| Compound | System | Theory | Result |
|---|---|---|---|
| hydroxylated α-cristobalite SiO2(101) (4.9 OH/nm², single silanols) | etch step (*CH2)(*O)2SiF + HF(g) + H2O(g) → (*CH2)(*O)SiF2 + *OH + H2O(g) (HF breaking the Si-O back bond, with H2O as the proton's relay; CH2 in place of one of the site's O neighbours), 1.63 nm² surface cell | r2SCAN+rVV10 | ZPE correction to E_a (adsorbed state → TS) 0.02 eV; ΔZPE (separated reactants → TS) 0.21 eV; zero-point contribution to the pre-reaction co-adsorption energy of the two molecules 0.19 eV; ZPE correction to the reaction energy (separated reactants → separated products) 0.12 eV |
| chlorine-passivated (2×1) reconstruction of the silicon (001) surface, outside the reaction site | reaction GeH4(g) → GeH3* + H* (dissociative adsorption) at the two atoms of one dimer (bare Si and bare Si), 2.36 nm² surface cell | r2SCAN+rVV10 | zero-point vibrational energy (ZPVE) correction to the barrier height, measured from the adsorbed state -0.03 eV; ZPE(TS) − ZPE(separated reactants) 0.01 eV; zero-point energy correction to the adsorption energy before reaction 0.04 eV; ZPE correction to the reaction energy, separated reactants → product 0.07 eV |